First-principles data

Within HSE06, the (100) surface of CaRh2Al2 (space group P4/mbm) (7.4 Å film) (remark: doubtful) is found to have a vacuum work function of 4.3 eV.